{"formula": "NiFe", "sg": "R-3m", "case": "(10-10) surface, 4.3 Å film", "xc": "PET-OMat-S (machine-learned potential)", "surface energy [J/m2]": 2.29}
{"formula": "HfGa", "sg": "P-6m2", "xc": "r2SCAN", "density of states within about 0.2 eV of the Fermi level [states/eV per atom]": 0.978, "mean Fermi velocity [10⁵ m/s]": 4.193}
{"formula": "Mo2SeS3", "case": "sheet", "xc": "SevenNet-l3i5 (machine-learned potential)", "formation energy [eV/atom]": -0.84}
{"formula": "ZrTiC2", "sg": "R-3m", "case": "(11-20) surface, 8.0 Å film", "xc": "LDA", "work function [eV]": 3.61}